Computed values

Calculations on W₁₅Pd [R-3m, rhombohedral] (pair in the far arrangement) with r2SCAN+SOC (remark: doubtful: it includes the strain energy of another functional's geometry) yield a defect–defect interaction energy (negative if attractive) of -0.051 eV.
Calculations on Fe₂Zn₁₃S₆Se₉ [P1, triclinic] (pair in the far arrangement) with DFT-PBEsol (remark: doubtful: the reference from which the result counts may be unsound) yield a defect–defect interaction energy (negative if attractive) of -0.074 eV.
Calculations on BiTa₄S₇ [Cm, monoclinic] (middle pair) with HSE06+D3(BJ) (remark: doubtful: it includes the strain energy of another functional's geometry) yield a defect–defect interaction energy (negative if attractive) of 0.051 eV.
Calculations on Al₇Ga₆Sr₂Si [P1, triclinic] (middle pair) with r2SCAN+SOC (remark: doubtful: it includes the strain energy of another functional's geometry) yield a defect–defect interaction energy (negative if attractive) of -0.105 eV.
Calculations on GaAl₄B₇P₁₂ [P3m1, trigonal] (middle pair) with PET-MAD-S 1.6 (machine-learned potential) yield a defect–defect interaction energy (negative if attractive) of -0.548 eV.
With r2SCAN+SOC, we obtain for Y₃LaCa₄Te₇S [C2/m, monoclinic] (middle pair) (remark: doubtful: it includes the strain energy of another functional's geometry) a defect–defect interaction energy (negative if attractive) of 0.225 eV.
With MS-PBEl, we obtain for Nb₄TaSr₂CO₈ [Imma, orthorhombic] (small pair separation) (remark: doubtful: it includes the strain energy of another functional's geometry) a defect–defect interaction energy (negative if attractive) of 1.292 eV.
With optB86b-vdW, we obtain for Au₄Ca₂SO₇ [C2, monoclinic] (pair in the far arrangement) (remark: doubtful: it includes the strain energy of another functional's geometry) a defect–defect interaction energy (negative if attractive) of 0.132 eV.
Calculations on ScTi7In2C4P2 [Aem2] (far pair) with HISS (remark: doubtful: it includes the strain energy of another functional's geometry) yield a defect–defect interaction energy (negative if attractive) of -0.097 eV.
Calculations on LuSr₅O₁₂ [Cm, monoclinic] (small pair separation) with rMS-RPBEl (remark: doubtful: it includes the strain energy of another functional's geometry) yield a defect–defect interaction energy (negative if attractive) of -0.213 eV.
With r2SCAN+rVV10, we obtain for Pt₂Sn₄Ta₂PSe₁₅ [Cm, monoclinic] (small pair separation) (remark: doubtful: the reference from which the result counts may be unsound) a defect–defect interaction energy (negative if attractive) of -0.176 eV.
With DFT-r2SCAN, we obtain for Hg₂Ag₄Ge₂PS₇ [Imm2, orthorhombic] (small pair separation) a defect–defect interaction energy (negative if attractive) of 0.119 eV.
Calculations on MnMo5Ru2C4N4 [P-3m1] (far pair) with DFT-PBEsol (remark: doubtful: the cells may differ in a second way, such as a distortion that only some of them made, so their differences needn't come from the stated change) yield a defect–defect interaction energy (negative if attractive) of 0.164 eV.
Calculations on TaNb7C4 [Cm] (middle pair) with DFT-HSE06 (remark: doubtful: it includes the strain energy of another functional's geometry) yield a defect–defect interaction energy (negative if attractive) of -0.080 eV.
Calculations on Hf₉Se₂S₁₆ [R3m, rhombohedral] (pair in the far arrangement) with rSCAN (remark: doubtful: it includes the strain energy of another functional's geometry) yield a defect–defect interaction energy (negative if attractive) of -0.004 eV.
With DFT-r2SCAN, we obtain for Mo₉W₁₀Hf₂C₂₁ [P31m, trigonal] (small pair separation) (remark: doubtful) a defect–defect interaction energy (negative if attractive) of 0.140 eV.